Calculated properties

compound	symmetry	case	functional	result
tantalum niobium carbide TaNb₃C₂	Pmn2₁	-	r²SCAN	a-axis lattice constant 3.087 angstrom; lattice parameter b 10.95 angstrom; unit-cell parameter c 4.966 angstrom
hexagonal Ta₂N	P-31m	substitutional selenium impurity at the nitrogen site (site 2 of 2), 1 in every 9 substituted	r²SCAN	a-axis lattice constant 5.376 angstrom; unit-cell parameter c 5.005 angstrom; mean distance between the dopant and its 6 nearest neighbours 2.448 angstrom; relative change in volume per atom 4.806 %
Zr₅C₄N	C2/m	substitutional germanium impurity at the carbon site (site 2 of 2), 1 in every 12 substituted	r²SCAN	a-axis lattice constant 5.812 angstrom; lattice parameter b 3.355 angstrom; unit-cell parameter c 13.80 angstrom; mean distance between the dopant and its 6 nearest neighbours 2.536 angstrom; relative change in volume per atom 3.335 %
Y-Sc-Al compound Y₃ScAl₄	P4/mmm	-	r²SCAN	a-axis lattice constant 3.537 angstrom; unit-cell parameter c 14.27 angstrom; ρ_calc 3.904 g/cm^3; mean distance to the closest neighbouring atom 3.045 angstrom; min. internuclear distance 2.934 angstrom